Computed values

- baddeleyite-type HfO2, defect pair of a nitrogen interstitial defect and a tin-for-hafnium substitution (N(i)–Sn(Hf)), charge +2, spin 1/2, about C1 symmetry, nucleus: Hf with 7 O at 2.02 to 2.24 Å and 1 N at 2.60 Å, 2.6 Å from the atom with the most spin: DD-PBE0 on HSE06 geometries (remark: the isotropic part lacks core polarization) ¹⁷⁷Hf Fermi contact hyperfine interaction 9.55 MHz, ¹⁷⁷Hf anisotropic hyperfine parameter b (A∥ = a + 2b) 0.77 MHz